Simulation summary

r2SCAN predicts that an O atom (bonded to 2 Ga and 1 Zn; 2.85 Å from the defect) at interstitial H (charge +1; as a hydroxyl; nearest metals Ga at 2.3 Å, Zn at 2.4 Å, Ga at 3.3 Å, Zn at 3.3 Å and Zn at 3.4 Å) in amorphous In-Ga-Zn-O (In:Ga:Zn = 1:3:2) (remark: not checked against measurements; a learned potential made the glass; without the cell's charged background, about 0.2 eV higher per unit of positive charge; with the core hole its sign may differ) has an initial-state O 1s binding-energy shift (relative to its element's mean in the defect-free film) of 0.09 eV and an initial-state O 1s binding-energy shift (relative to the same atom without the defect) of 0.09 eV.